{"formula": "Ag3Sn4", "sg": "C2/m, monoclinic", "case": "(001) facet, 5.5 Å film", "xc": "HSE", "work function [eV]": 4.31}
{"formula": "Tb2BiO2", "sg": "I4/mmm, tetragonal", "case": "(101) facet, 7.4 Å film", "xc": "GGA-PBEsol", "work function [eV]": 2.67}
{"formula": "Ta7Rh6", "sg": "R-3m", "case": "(10-11) surface, 13.3 Å film", "xc": "GGA-PBEsol", "work function [eV]": 4.42}
{"formula": "FeCoNi", "case": "(001)-oriented film, about 11 Å thick (on the ordered crystal's own axes)", "xc": "r²SCAN", "work function [eV]": 4.03}
{"formula": "CaMg5Cu2", "sg": "Immm", "case": "(010) surface, 12.3 Å film", "xc": "r²SCAN", "work function [eV]": 3.39}
{"formula": "WMo2Ru3", "sg": "P-6m2", "case": "(11-20) surface, 4.1 Å film", "xc": "r²SCAN", "work function [eV]": 4.04}
{"formula": "MgLa2IrO6", "case": "(010)-oriented film, about 8 Å thick", "xc": "SOGGA", "work function [eV]": 4.48}
{"formula": "BaIr8P4", "sg": "I4/m, tetragonal", "case": "(110) facet, 7.3 Å film", "xc": "HSEsol", "work function [eV]": 5.38}